DFT results

Calculations on lanthanum incorporated on the calcium sublattice in heidornite (Na₂Ca₃B₅O₈(SO₄)₂(OH)₂Cl) (Wyckoff position 8f (0.09, 0.26, 0.6)) with r2SCAN with HSE06 band edges yield an emission FWHM at 300 K for hole capture in charge state 0 of 1.11 eV.

With r2SCAN with HSE06 band edges, we obtain for aluminum incorporated on the hafnium sublattice in RbHfF₅ (Cmce) a free-to-bound emission linewidth at 300 K (electron capture in charge state 0) of 1.00 eV.